Calculated properties

With r2SCAN, we obtain for the (010) surface of TiRuO4 (Cmmm) (10.0 Å film) a net spin moment of 0.33 μ_B/atom.
Calculations on the (101) surface of CsMn2P2 (I4/mmm) (10.9 Å film) with revPBE yield a net spin moment of 0.90 μ_B/atom.
Calculations on Cu2Sb-type MnAlGe (100) (9.6 Å film) with r2SCAN yield a net spin moment of 0.91 μ_B/atom.
With PBE, we obtain for Fe2CoPd (P4/mmm) a net spin moment of 1.92 μ_B/atom.
Calculations on CoNiFe14N4 (I4/mmm) with HSE06 yield a net spin moment of 2.10 μ_B/atom.
Calculations on Mn2CoNi (P4/mmm) with WC yield a net spin moment of 2.16 μ_B/atom.
Calculations on a (110) thin film of CoHf (about 9 Å thick, with Al for the outermost Hf) with PBEsol yield a net spin moment of 0.21 μ_B/atom.
With r2SCAN, we obtain for CuCrS2 (R3m) a net spin moment of 0.75 μ_B/atom.
Calculations on NiAs-type CrTe (10-10) (10.5 Å film) with LDA yield a net spin moment of 1.79 μ_B/atom.
Calculations on CoFe (010) (Cmmm) (16.1 Å film) with RPBE yield a net spin moment of 2.25 μ_B/atom.
With LDA, we obtain for Fe2Si (I4/mmm) a net spin moment of 0.74 μ_B/atom.
With PBE+U, we obtain for 1T-Li2MnO2 (0001) (20.9 Å film) a net spin moment of 1.00 μ_B/atom.
With PBE, we obtain for dhcp Co (10-10) (6.5 Å film) a net spin moment of 1.71 μ_B/atom.
With LDA (VWN), we obtain for Fe4Co (I4/mmm) a net spin moment of 2.31 μ_B/atom.
Calculations on L12 PtFe3 (111) (Pm-3m) (4.3 Å film) with PBE yield a net spin moment of 2.31 μ_B/atom.
With r2SCAN, we obtain for Cs2MoTlF6 (110) (Fm-3m) (10.1 Å film) a net spin moment of 0.30 μ_B/atom.
When FePt3 (disordered fcc, Fm-3m) is measured, the saturation moment per atom is 1 μB (disordered by cold working, low temperature). With r2SCAN, we obtain for FePt3 (Pmmm) a net spin moment of 1.06 μ_B/atom.
Calculations on the (110) surface of MnFeNi2 (Pmmm) (4.2 Å film) with PBE yield a net spin moment of 2.09 μ_B/atom.
Calculations on FePd2Co3Ni3 (P31m) with PBEsol yield a net spin moment of 1.18 μ_B/atom.
Calculations on Co3Ni (P4/mmm) with PBEsol yield a net spin moment of 1.36 μ_B/atom.
Calculations on a (100) thin film of NbMnGe4 (about 8 Å thick ({001} on the underlying tetragonal axes)) with PBE yield a net spin moment of 0.37 μ_B/atom.
With PBEsol, we obtain for a (110) slab of tetrataenite (NiFe) (8.7 Å film) a net spin moment of 1.68 μ_B/atom.
Calculations on FeCo3 (111) (Pm-3m) (4.0 Å film) with LDA yield a net spin moment of 1.95 μ_B/atom.
Calculations on Fe3Si (110) (Fm-3m) (3.9 Å film) with PBE yield a net spin moment of 1.67 μ_B/atom.
With HSEsol, we obtain for a sheet of Cr4O4Br3Cl a net spin moment of 1.00 μ_B/atom.
Calculations on a (110) thin film of NiPt (about 8 Å thick ({100} on the underlying cubic axes), with Au for the outermost Pt) with PBEsol yield a net spin moment of 0.43 μ_B/atom.
Calculations on FeCoB2 (Pmn21) with PBE yield a net spin moment of 0.29 μ_B/atom.
Calculations on CoZn4O5 (Immm) with PBE yield a net spin moment of 0.30 μ_B/atom.
Calculations on a (100) thin film of MnCoF4 (about 10 Å thick ({110} on the underlying tetragonal axes), with Br for the outermost F) with PBE+U yield a net spin moment of 1.33 μ_B/atom.
With PBEsol, we obtain for MnFePdNi5 (Amm2) a net spin moment of 1.22 μ_B/atom.
With LAK, we obtain for WV2MoO10 (P-4) a net spin moment of 0.14 μ_B/atom.
Calculations on HfCoNiSi2 (I-4m2) with PBEsol yield a net spin moment of 0.14 μ_B/atom.